Computed values

- C5H3Cl2HgI2As [C2/c]: rVV10 cell volume per atom 21.1 Å^3/atom
- Ni5PbAs [P4/mmm], fixed Ni5GeAs cell: PBEsol+DMFT theoretical energy band gap 0.00 eV
- Ba2IrNiO6 [Fm-3m]: mBEEF maximum local spin moment 1.723 Bohr magnetons
- CsCrSb2S7 [C2]: r2SCAN (remark: doubtful) orientationally averaged effective hole mass (harmonic average) 3.478 m0